At the r2SCAN+rVV10 level, a vacuum-separated HfO2 (100) slab containing 5 cation planes and constructed from the tetragonal structure (space group P42/nmc) (indexed on a 3.6 × 3.6 × 5.2 Å cell, bare) (remark: not checked against measurements) shows an absolute in-plane polar displacement of the cations with respect to the anions at mid-film of 0.160 Å and a mid-film cation–anion polar displacement (out-of-plane magnitude) of 0.000 Å.